A freestanding 0.71-nm-thick (111)-oriented thin film of scandium trialuminide (Al3Sc) (Pm-3m) (3 atomic planes, ordered array of 3.5 F adatoms per nm² on the upper surface, at 300 K, current flow in the [1-21] direction) was studied in RPBE on rescaled r2SCAN geometries (remark: not checked against measurements; for the clean film: very sensitive to the Fermi level), where its ratio to the clean film's ballistic conductance (along the same crystal direction) equals 0.962.